DFT results

| Compound | Case | Method | Remark | ΔE_seg from a substitutional site in bulk CuAl₂ (negative = attractive) [eV] |
|---|---|---|---|---|
| W substituting for Al at the (112)[1-10] symmetric tilt grain boundary in θ-CuAl2 | substituting for Al 1.1 Å from the boundary plane, one solute atom per 0.83 nm² | r²SCAN | not checked against measurements | -0.55 |